First-principles data

crystal	system	functional	remark	result
CCHCH2CHCCHCHCO/Pt(111) adsorption system	-	optB88-vdW//rev-vdW-DF2	the same calculation in rev-vdW-DF2 missed its lab check	formation energy (gas-phase references: CH4, H2O, H2) 7.90 eV
near-interface interstitial H atom in the HfO2-on-GaN(0001) stack	1.0 Å into amorphous HfO2 from interface 1 (Ga face, (0001), of GaN against HfO2), bonded to 1 O at charge +1 and to 2 Hf at charge -1, E_F at the GaN VBM, vs. H2 molecules	HISS	one site in one model; the H stays a proton, with its electrons on the stack's own atoms; not checked against measurements	defect formation energy in charge state 0 1.63 eV
interstitial O in amorphous In-Ga-Zn oxide (In:Ga:Zn = 2:1:2)	at a site where it rests at charge 0 as a peroxide ion, with O bonded to Zn at 1.94 Å, Zn at 1.95 Å, and O bonded to Ga at 1.90 Å, Zn at 2.10 Å, Fermi level at the conduction band minimum, against ½O2	HSE06 hybrid DFT	a learned potential made the glass; not checked against measurements, and a related check on crystals missed; a single hole may be bound too weakly; one site in one model; includes a lasting rearrangement of the glass; a lower form of another sort isn't counted	formation energy in charge state -1 0.62 eV
V_Si close to the interface between nitrided SiO2 and the polar faces of 4H-SiC	0.6 Å into the 4H-SiC from interface 1, the Si face, (0001), of 4H-SiC against nitrided SiO2, at a site bonded to 3 C + 1 N, Fermi level at the VBM of 4H-SiC, against Si	HSE06 hybrid DFT	one site in one model; not checked against measurements	defect formation energy in charge state -2 11.90 eV; defect formation energy in charge state -3 14.87 eV; defect formation energy in charge state -4 18.37 eV
O_i defect in amorphous In-Ga oxide, cation ratio In:Ga = 3:1	site whose q = 0 relaxed structure is a peroxide, In–O distances 2.09 and 2.23 Å to one O and 2.20 and 2.22 Å to its partner, n-type limit with E_F at the CBM, ½O2 reservoir	DD-PBE0	a learned potential made the glass; not checked against measurements, and a related check on crystals missed; one site in one model	formation energy in charge state -2 -0.81 eV
Hf(HI)NI3 adsorbed on Hf/N-terminated HfN(100)	-	r2SCAN+rVV10//rev-vdW-DF2	the same calculation in rev-vdW-DF2 missed its lab check	E_form using solid Hf and HI, NH3 and H2 gases as references -9.78 eV
AlH(CH3) on Al/Ir-terminated IrAl(110) with 2.9 preadsorbed CH2CHCH2 per nm²	1.02 nm² of surface per periodic cell	optB88-vdW//rev-vdW-DF2	the same calculation in rev-vdW-DF2 missed its lab check on clean surfaces; a bond is so stretched that an adsorbate may be little more than its pieces	ΔE_form with Al(s) and CH4(g) as reference states -1.64 eV; adsorption energy difference from the bare surface (positive if weaker) 0.21 eV
SiH3SiH2SiH2(ads) on Mo3Si(110) with Si termination and a precoverage of 8.9 Si/nm²	1.35 nm² of surface per periodic cell	rev-vdW-DF2	this method missed its lab check on clean surfaces	formation energy ΔE_f with respect to gaseous SiH4 and H2 -0.95 eV